Computed values

Q: What does HSE give for orthorhombic Pb5Sn2Te7 (Immm, No. 71) (ordering with Immm symmetry, 43% of pairs unlike) (remark: doubtful: it includes the strain energy of another functional's geometry)?
A: The energy per atom referenced to the Immm-ordered phase with 48% unlike pairs is 0.180 meV per atom.